Task: estimate the diffusion Monte Carlo on cohesion (with LDA's fixed nodes) result for Sr$_{2}$OI$_{2}$ (Ibam).
Answer: atomisation energy per atom calculated with diffusion QMC 4.20 eV/atom

Task: estimate the diffusion Monte Carlo on cohesion (with LDA's fixed nodes) result for Ca$_{2}$Si (calcium silicide) (Fm$\bar{3}$m).
Answer: atomisation energy per atom calculated with diffusion QMC 3.28 eV/atom

Task: estimate the diffusion Monte Carlo on cohesion (with LDA's fixed nodes) result for ClF (P2$_{1}$/c).
Answer: atomisation energy per atom calculated with diffusion QMC 1.28 eV/atom

Task: estimate the diffusion Monte Carlo on cohesion (with LDA's fixed nodes) result for RbSb (P212121).
Answer: atomisation energy per atom calculated with diffusion QMC 2.27 eV/atom

Q: What does diffusion Monte Carlo on cohesion (with LDA's fixed nodes) give for CLYC (Cs$_{2}$LiYCl$_{6}$)?
A: The atomisation energy per atom calculated with diffusion QMC is 4.07 eV/atom.

Task: estimate the diffusion Monte Carlo on cohesion (with LDA's fixed nodes) result for SbNS$_{2}$Cl$_{6}$ (Immm).
Answer: atomisation energy per atom calculated with diffusion QMC 2.56 eV/atom

Task: estimate the diffusion Monte Carlo on cohesion (with LDA's fixed nodes) result for ZrI$_{2}$ (zirconium iodide) (R3m).
Answer: atomisation energy per atom calculated with diffusion QMC 3.94 eV/atom

Task: estimate the diffusion Monte Carlo on cohesion (with LDA's fixed nodes) result for CsK$_{2}$P (cesium potassium phosphide) (Fm$\bar{3}$m).
Answer: atomisation energy per atom calculated with diffusion QMC 1.80 eV/atom

Q: What does diffusion Monte Carlo on cohesion (with LDA's fixed nodes) give for ScHSe (P$\bar{6}$m2)?
A: The atomisation energy per atom calculated with diffusion QMC is 4.32 eV/atom.

Task: estimate the diffusion Monte Carlo on cohesion (with LDA's fixed nodes) result for SiCl$_{2}$ (Pnma).
Answer: atomisation energy per atom calculated with diffusion QMC 3.63 eV/atom

Q: What does diffusion Monte Carlo on cohesion (with LDA's fixed nodes) give for ClOF3 (P21/m)?
A: The atomisation energy per atom calculated with diffusion QMC is 1.58 eV/atom.

Task: estimate the diffusion Monte Carlo on cohesion (with LDA's fixed nodes) result for xenotime-type ScPO$_{4}$.
Answer: atomisation energy per atom calculated with diffusion QMC 6.26 eV/atom